DFT results

ordered Cs0.5Rb0.5AsO2 (Pmc21) was studied in HSE06@PBE, where its calculated band-gap energy equals 5.11 eV.